First-principles data

Within r2SCAN, Al₂Te₃ (Cc) is found to have a static dielectric constant κ of 9.5. LiAgO2 (C2/c) was studied in PBEsol, where its static dielectric constant κ equals 13.5. Within PBEsol, CdMg₂O₄Zn (I-42m) (+2.4% biaxial strain parallel to (001)) is found to have a static dielectric constant κ of 8.3. Ga₂N₄ScY (C2/m) was studied in r2SCAN+D3(BJ)-ATM, where its static dielectric constant κ equals 38.3. BaGeMgSe₄ (P4/nbm) was studied in PBEsol, where its static dielectric constant κ equals 8.2. AsF₆K (R-3) (in the unit cell of KPF₆) was studied in PBEsol, where its static dielectric constant κ equals 5.6. LiMgTlO3 (Imm2) was studied in PBEsol, where its static dielectric constant κ equals 18.7. Within PBEsol, BaC₂ (C2/c) is found to have a static dielectric constant κ of 10.5. BaCaSe₄Sr₂ (Cmmm) (-0.75% biaxial strain parallel to (010)) was studied in r2SCAN, where its static dielectric constant κ equals 11.0. Within r2SCAN, Ag2ZnSiSe3S (Pmn21) is found to have a static dielectric constant κ of 9.3. Within r2SCAN, BiCs₂F₅O (I4mm) is found to have a static dielectric constant κ of 5.8. Within PBEsol, BiBr₃Cl₃Li₂Rb (P1) (-0.5% biaxial strain parallel to (100)) is found to have a static dielectric constant κ of 9.1. SrGa2O4 (P21) was studied in r2SCAN, where its static dielectric constant κ equals 9.5. When SrGa2O4 (P21/c) is measured, the static permittivity is 9.2 (ceramic, microwave frequency, sintered at 1275 C). BaCdOPo (P6₃mc) was studied in PBEsol (remark: doubtful), where its static dielectric constant κ equals 14.4. BaI₆KRbSn (R3) was studied in PBEsol, where its static dielectric constant κ equals 9.6. Within r2SCAN, Ca₂LaO₆Ta (R-3) (under an applied pressure of 10 GPa) is found to have a static dielectric constant κ of 32.5. In the lab, Ca2LaO6Ta (P21/c) at ambient pressure shows a static permittivity of 23 (ceramic, at microwave frequency). MgS₂Zn (Pna2₁) (-0.5% biaxial strain parallel to (001)) was studied in PBEsol, where its static dielectric constant κ equals 7.7. Within PBEsol, Mg₃Se₂Te₂Zn (R3m) (remark: doubtful) is found to have a static dielectric constant κ of 8.6. Within PBEsol, GeN₄Sc₂Zn (I-4) is found to have a static dielectric constant κ of 12.3. YAl2GaN4 (Pm) was studied in PBEsol, where its static dielectric constant κ equals 11.1. Within r2SCAN, Ba₄O₅Sr (I4/m) (remark: doubtful: two programs disagree under PBEsol) is found to have a static dielectric constant κ of 51.2. CGe (R3m) was studied in r2SCAN, where its static dielectric constant κ equals 10.6. Within PBEsol, CaS₂ (C2/c) (remark: doubtful) is found to have a static dielectric constant κ of 12.4. Within r2SCAN+D3(BJ)-ATM, Cl₃CsIn (R-3) is found to have a static dielectric constant κ of 12.1.